Computed values

## CaAl2Si2-type BaMg$_2$As$_2$
SCAN results
calculated lowest direct bandgap: 1.935 eV

## elpasolite Cs2LiYCl6 (Fm-3m), +2% uniaxial strain along [110], other dimensions held
PBEsol results
remark: without LO-TO splitting
highest phonon wavenumber at q = 0 (without LO–TO splitting): 276 cm-1

## hexagonal TiReSe$_4$ (P$\bar{6}$m2, No. 187)
PBE+D3(BJ) results
magnetic moment per atom: 0.07 Bohr magnetons per atom

## monoclinic YScSi$_2$O$_7$ (C2, No. 5), (001) biaxial strain, ε = +3.6%
LDA results
hole effective mass (harmonic mean over directions): 2.012 m_e